Computed values

compound & space group & case & functional & remark & surface energy [J/m2] \\
\hline
ZnInNO & Pca21 & (100) surface, 5.9 Å film & HISS & doubtful: it includes the strain energy of another functional's geometry & 1.05 \\
C2 Si1 Ti1(11-20) surface & #160 & film 6.3 angstroms in thickness & r2SCAN & doubtful: the cells may differ in a second way, such as a distortion that only some of them made, so their differences needn't come from the stated change & 2.01 \\